crystal; system; method; remark; result
H-elimination step cyclo[CCHCHCHCHCH]* → cyclo[CCCHCHCHCH]* + H* on an Rh(211) slab; -; RPBE//rev-vdW-DF2; not checked against measurements; reaction energy (each species adsorbed separately) 0.03 eV
fluorinated β-Ga2O3(010), with 11.6 F per nm²; "ligand transfer F* + BCl3 → Cl* + BFCl2, which hands Cl to a top Ga atom (originally bonded to 3 F and 2 O; already with 2 Cl in place of as many F), 1.37 nm² cell"; RPBE//r2SCAN+rVV10; "not checked against measurements; the ligand ends on another atom; the surface is metastable, as it has a lower form"; reaction energy (from the separated reactants to the separated products) -0.73 eV
decomposition SiCl₃I* → SiCl₃* + I* over Ni-terminated δ-Ni₂Si(100), indexed with b < a < c; -; rev-vdW-DF2; not checked against measurements; reaction energy (each species adsorbed separately) -1.64 eV
the reaction CHCHC(O)CHCCHC* + O* → CCHC(O)CHCCHC* + OH* on Ru(0001); -; RPBE//rev-vdW-DF2; not checked against measurements; reaction energy (each species adsorbed separately) 0.33 eV